Computed values

[SevenNet-0 (machine-learned potential)] MgVPd14 (P4/mmm), neutral Mg-on-Pd antisite (site 1 of 5), 32-atom cell, from the pure elements: E_form = -1.9 eV